First-principles data

formula & space group & functional & remark & result \\
\hline
RhPd3Si2 & Pmc21 & r2SCAN meta-GGA & metallic, and in good metals electrons carry most of the heat & Pugh's ductility index (B/G) 3.47; longitudinal sound velocity 5.31 km/s; transverse elastic wave velocity vt 2.42 km/s; vm 2.73 km/s; θD 339 K; minimum phonon thermal conductivity 0.98 W/mK \\
Li₄AgPu₃S₈ & R-3m, rhombohedral & r2SCAN meta-GGA & - & enthalpy of formation -1.58 eV/atom \\